When the reaction Ir(MeCp)(cod)* → Ir(MeCp)* + cod* on Ir(111) precovered with 5.6 CO per nm² (1.61 nm² cell, cod: 1,5-cyclooctadiene) is calculated with rev-vdW-DF2 (remark: this method missed its lab check on clean surfaces' barriers; a lower path, on which other bonds change too, may exist; DFT didn't follow the whole path; the clean surface's value is doubtful), the difference in gas-referenced transition-state energy between the covered and clean surfaces (covered − clean) is 0.49 eV.

When the elementary step CH$_{3}$OH* → CH$_{3}$* + OH* over Ru(0001) in the presence of 2.0 preadsorbed CH$_{2}$CHCHCH$_{2}$ species per nm² (A = 1.02 nm²) is calculated with rev-vdW-DF2 (remark: this method missed its lab check on clean surfaces' barriers; a structure isn't fully relaxed; a lower path, on which other bonds change too, may exist; it binds differently on the clean surface), the difference in gas-referenced transition-state energy between the covered and clean surfaces (covered − clean) is -0.12 eV.

We ran rev-vdW-DF2 on RuH$_{2}$(PF$_{3}$)$_{4}$* → RuH$_{2}$(PF$_{3}$)$_{3}$* + PF$_{3}$* on H-precovered, Al-terminated RuAl(100) (13.6 H/nm²) (A = 1.61 nm²) (remark: this method missed its lab check on clean surfaces' barriers; only an estimate, as no saddle converged; the clean surface's value is doubtful) and found that its difference in gas-referenced transition-state energy between the covered and clean surfaces (covered − clean) is -0.16 eV.

When the dissociation of adsorbed (CH$_{3}$)$_{3}$CNH$_{2}$ into adsorbed CH$_{3}$C(CH$_{2}$)(CH$_{3}$)NH$_{2}$ and H on Mo(110) with 2.3 preadsorbed Cp ligands per nm² (A = 1.75 nm²) is calculated with optB88-vdW//rev-vdW-DF2 (remark: the same calculation in rev-vdW-DF2 missed its lab check on clean surfaces' barriers; the clean surface's cell may differ in width), the difference in gas-referenced transition-state energy between the covered and clean surfaces (covered − clean) is 0.34 eV.

When the reaction Si2H6* → SiH3SiH2* + H* on Si-terminated NbSi2(10-12) precovered with 7.8 CH3 per nm² (1.53 nm² cell) is calculated with RPBE//rev-vdW-DF2 (remark: the surface itself rearranges; the layer rearranges into a higher form than its reference, and a lower one may exist; may include a further rebuilding of the surface; only an estimate, as no saddle converged; it binds differently on the clean surface), the difference in gas-referenced transition-state energy between the covered and clean surfaces (covered − clean) is 1.20 eV.

When the reaction Ti(CH3)2Cp2* → Ti(CH3)Cp2* + CH3* on Si-terminated C54-TiSi2(111) precovered with 17.6 Ti per nm² (A = 1.82 nm²) is calculated with rev-vdW-DF2 (remark: this method missed its lab check on clean surfaces' barriers; the program warned about an electronic state; a lower path, on which other bonds change too, may exist; only an estimate, as no saddle converged; it binds differently on the clean surface), the difference in gas-referenced transition-state energy between the covered and clean surfaces (covered − clean) is -1.83 eV.

When the splitting of surface-bound SiH$_{3}$N(CH$_{3}$)$_{2}$ into adsorbed SiH$_{2}$N(CH$_{3}$)$_{2}$ and one hydrogen adatom on the silicon-terminated (110) face of Mo$_{3}$Si precovered with 16.3 oxygen atoms per square nanometer (A = 1.35 nm²) is calculated with RPBE//rev-vdW-DF2 (remark: the surface itself rearranges; counts from the reactant's rearranged layer; the top may be too high, as its layer is in a higher form than the reactant's; the search may have missed a lower arrangement of the layer; may include a further rebuilding of the surface; it binds differently on the clean surface), the difference in gas-referenced transition-state energy between the covered and clean surfaces (covered − clean) is 1.48 eV.

When the reaction Rh(acac)(cod)* → Rh(acac)* + cod* on Rh(211) precovered with 7.3 CO per nm² (1.78 nm² cell, acac: acetylacetonate, cod: 1,5-cyclooctadiene) is calculated with r²SCAN+rVV10//rev-vdW-DF2 (remark: the same calculation in rev-vdW-DF2 missed its lab check on clean surfaces' barriers; the clean surface was searched harder than the layer; DFT didn't follow the whole path; the slab's lower magnetic state isn't used; it binds differently on the clean surface), the difference in gas-referenced transition-state energy between the covered and clean surfaces (covered − clean) is 3.63 eV.

We ran rev-vdW-DF2 on the reaction Ni(CO)4* → Ni(CO)3* + CO* on Al/Ni-terminated NiAl(110) precovered with 10.7 H per nm² (0.94 nm² cell) (remark: this method missed its lab check on clean surfaces' barriers; the saddle has no imaginary mode on a rigid slab; the layer rearranges into a higher form than its reference, and a lower one may exist; the clean surface was searched harder than the layer; the clean surface's value is doubtful) and found that its difference in gas-referenced transition-state energy between the covered and clean surfaces (covered − clean) is 1.35 eV.

When the reaction AlCl3* → AlCl2* + Cl* on Al-terminated θ-CuAl2(001) precovered with 1.1 iPr-amd per nm² (1.83 nm² cell, iPr-amd: N,N'-diisopropylacetamidinate) is calculated with RPBE//rev-vdW-DF2 (remark: the clean surface's cell may differ in width), the difference in gas-referenced transition-state energy between the covered and clean surfaces (covered − clean) is 0.28 eV.

When the reaction Co(acac)3* → Co(CH3C(O)CHC(CH2)O)(acac)2* + H* on Si-terminated CoSi2(111) precovered with 4.0 I per nm² (1.49 nm² cell, acac: acetylacetonate) is calculated with RPBE//rev-vdW-DF2 (remark: it binds differently on the clean surface), the difference in gas-referenced transition-state energy between the covered and clean surfaces (covered − clean) is -0.02 eV.

We ran rev-vdW-DF2 on the reaction W(CH3)* → W* + CH3* on Si-terminated tetragonal WSi2(112) precovered with 14.5 Si per nm² (A = 1.24 nm²) (remark: this method missed its lab check on clean surfaces' barriers; the search may have missed a lower arrangement of the layer) and found that its difference in gas-referenced transition-state energy between the covered and clean surfaces (covered − clean) is 0.33 eV.